First-principles data

Compound	Case	Functional	Remark	Result
substitutional carbon (C_O) with additional hydrogen near the a-HfO$_{2}$/a-InGaZnO$_{4}$ heterointerface	d$_{int}$ = 0.9 Å (in a-InGaZnO$_{4}$, from interface #1)	HSE06	one site in one model; one charge is only metastable; includes a wider rearrangement of the stack; an unsure charge correction; this method missed its lab check	(+3/+2) charge transition level above the a-InGaZnO$_{4}$ VBM 5.10 eV
Zn on Si's site near the interface of amorphous SiO2 on amorphous InGaZnO4	1.1 Å into the amorphous SiO2 from interface 1, at a site bonded to 4 O	HISS	one site in one model; a metastable level in HSE06; includes a wider rearrangement of the stack; involves a charge at which the stack's own anions bond to each other; not converged with the cell's size; the same calculation in HSE06 missed its lab check	(0/-1) charge transition level above the a-InGaZnO$_{4}$ VBM 1.73 eV
O vacancy with added N near the amorphous Al$_{2}$O$_{3}$/amorphous InGaZnO$_{4}$ interface	d$_{int}$ = 6.6 Å (in a-InGaZnO$_{4}$, from interface #2)	HSE06	one site in one model; a metastable level; the glass itself may hold the carrier; includes a wider rearrangement of the stack; its depth differs with its charge; this method missed its lab check	(+1/0) charge transition level above the a-InGaZnO$_{4}$ VBM 1.86 eV